First-principles data

We ran r2SCAN+D3(BJ) on monobromosilane (space group Cmc2_1, No. 36) (pressure: 3 GPa) and found that its lowest optical phonon at the zone centre (negative if imaginary) is 52.73 cm⁻¹. We ran PBEsol+DMFT on Nb2HfC3 (space group Immm, No. 71) and found that its largest lasting moment of a d shell in the paramagnet is 0.000 μB, its largest instantaneous moment of a d shell is 1.650 μB and its mass enhancement of the quasiparticles is 1.044. When Co2CuAl (space group Fmmm, No. 69) is calculated with LDA, the density of states within about 0.4 eV of the Fermi level is 1.343 states/eV per atom, the spin polarisation near the Fermi level is -62.50 % and the largest spin moment on one atom is 0.916 μB. When Al2NP (space group R3m, No. 160) is calculated with r2SCAN+D3(BJ), the lattice constant a is 3.445 Å, the lattice constant c is 17.32 Å, the density is 2.768 g/cm³, the mean distance to the nearest neighbour is 2.020 Å and the mean distance from Al to its nearest neighbour is 1.974 Å. When BaSr2CaSe4 (space group Cmmm) (+0.75% biaxial strain in the (010) plane) is calculated with mTASK, the calculated band gap is 4.01 eV. We ran HISS on Pt4GeSi (space group P4/mmm, No. 123) and found that its calculated band gap is 0.00 eV. When AuGeSb (space group P3m1, No. 156) is calculated with PET-OMat-S (machine-learned potential) (remark: doubtful: it relaxed to a cell whose proportions differ from the given one's by over 8%), the volume is 22.7 Å³ per atom. We ran r2SCAN on KNa2P (space group Pmmn, No. 59) and found that its lowest optical phonon at the zone centre (negative if imaginary) is 52.01 cm⁻¹.